Computed values

HSE06 predicts that Zn3CdO2SeS (space group P1) (remark: doubtful: it includes the strain energy of another functional's geometry) has an alloy formation enthalpy from the C2 parent compounds Zn3CdO2S2 and Zn3CdO2Se2 of 4.326 meV per atom.